formula; method; remark; barrier height from the adsorbed reactant to the transition state [eV]
cyclo[C(CH₂CH₃)(SiI)CHCHCHCH]* → cyclo[C(CH₂CH₃)(Si)CHCHCHCH]* + I* on Si-terminated IrSi(011) (b < a < c); RPBE//rev-vdW-DF2; "the saddle has no imaginary mode on a rigid slab; the top lies below the separated reactants or products"; -0.12